First-principles data

With r²SCAN+rVV10, we obtain for rhombohedral HfSb2S5 in No. 166 a bulk modulus of 36 GPa.
With r²SCAN+rVV10, we obtain for rhombohedral ordered ZrSe0.5S1.5 in No. 166 a density of 4.12 g/cm³, an energy above competing phases of 10 meV/atom and a cohesive energy of 5.71 eV/atom.